First-principles data

When the (1 0 0) facet of orthorhombic LiTbO2 (Pnma) (terminated by O over Tb) is calculated with r2SCAN meta-GGA, the surface energy σ is 1.4 J/m^2. We ran r2SCAN meta-GGA on the (1 1 0) facet of Heusler Au2ZrIn (terminated by Au2ZrIn over Au2ZrIn) and found that its surface energy σ is 1.1 J/m^2. We ran r2SCAN meta-GGA on the (1 0 -1) facet of monoclinic SrSeO3 (P21/m) (terminated by Se over 2 O) and found that its surface energy σ is 0.4 J/m^2. When the (1 0 0) facet of tetragonal La3AgZn2 (P4/mmm) (terminated by a half layer of La over AgZn2) is calculated with r2SCAN meta-GGA, the surface energy σ is 1.1 J/m^2.